Computed values

We ran r²SCAN on CaF6Ni [R-3] (+3% uniaxial strain parallel to [1-100]) and found that its cell parameter along the c axis is 13.89 Å, its D_calc is 3.413 g/cc, its ⟨d_NN⟩ is 1.837 Å, its shortest Ni nearest-neighbour distance is 1.772 Å, its largest Ni–ligand distance in the first coordination shell is 1.774 Å and its mean lateral strain ε_lat is -0.837 %. We ran GGA-PBEsol on CsNaAu2F8 [Imm2] (remark: without LO-TO splitting) and found that its maximum zone-center phonon frequency (no LO-TO splitting) is 605 1/cm. We ran PET-MAD-S 1.6 (machine-learned potential) on AsSiV6 [Pm-3] and found that its polycrystalline longitudinal sound velocity is 6.782 km/s, its v_t (polycrystal) is 3.800 km/s and its Debye characteristic temperature from elastic data is 536.5 K. When Cs3MoNaO8W [P3m1] (-0.5% (0001) biaxial strain) is calculated with r²SCAN, the calculated energy band gap is 5.1 eV. When CuMo4Pt3 [Cmm2] (fixed Mo4Pt3Ag cell) is calculated with r²SCAN, the density of electronic states g(E) within roughly 0.2 eV on either side of the Fermi level is 0.647 states/eV per atom. When K2AgSbO4 [I-4] (+1% biaxial strain in the (001) plane) is calculated with HSE, the calculated energy band gap is 2.5 eV. When PtGe2 [Pnnm] is calculated with WC, the density of electronic states g(E) within roughly 0.2 eV on either side of the Fermi level is 0.365 states/eV per atom. We ran HISS on K2S2Te [Cmc21] (remark: without LO-TO splitting) and found that its maximum zone-center phonon frequency (no LO-TO splitting) is 375 1/cm.